r2SCAN meta-GGA run on SrMg₂Hf₂O₇ [No. 139] finished: volume = 12 Å³/atom
HSE06 hybrid DFT run on In₃GaNAs₃ [No. 8] finished: volume = 23 Å³/atom
rev-vdW-DF2 run on ZrSnS₄ [No. 156], 1/1 SL finished: volume = 23 Å³/atom
r2SCAN meta-GGA run on ordered In₀.₇₅Ga₀.₂₅As₀.₇₅Sb₀.₂₅ [No. 8] finished: volume = 29 Å³/atom